When BaSrMnO4 in #107 is calculated with SCAN+rVV10, the theoretical widest gap near the Fermi level is 1.073 eV and the theoretical gap between filled and empty levels is 1.073 eV.